First-principles data

[MACE-MPA-0 (machine-learned potential)] Cu₂Pt₉Ta (P4/mmm), neutral copper-site vacancy, vs. pure elements, 24 atoms/cell: formation energy E_f = 1.1 eV
[r2SCAN-L] RhTa (P4/nmm): E_form = -0.4 eV/atom
[PBEsol+DMFT] AuMnAg₁₄ (P-1): calculated energy gap = 0.0 eV
[HSE12s] Ni₆V₇ (R-3m): D(E) averaged from about 0.4 eV below to about 0.4 eV above EF = 0.803 states/eV per atom